We ran r²SCAN+U on MgZnNiF₆ (P3̄1c, trigonal) and found that its K_0 is 112 GPa.